DFT results

PN4H8I (space group P4/nbm) by r2SCAN+rVV10 → bulk modulus K 13 GPa